{"compound": "C8H14CaN4O8S2", "space_group": "P-1", "method": "r2SCAN+rVV10", "closest Ca–O contact distance [Å]": 2.33}
{"compound": "NaLi2Np3S6", "space_group": "C2/m, No. 12", "method": "r²SCAN", "closest Np–S contact distance [Å]": 2.78, "closest Li–S contact distance [Å]": 2.80, "closest Na–S contact distance [Å]": 2.86}
{"compound": "PdCu2Ga3", "space_group": "Pmc21", "method": "r²SCAN", "closest Cu–Ga contact distance [Å]": 2.46, "closest Pd–Ga contact distance [Å]": 2.59}
{"compound": "CaCd3O4", "space_group": "Cmmm, No. 65", "method": "r²SCAN", "closest Cd–O contact distance [Å]": 2.35, "closest Ca–O contact distance [Å]": 2.36}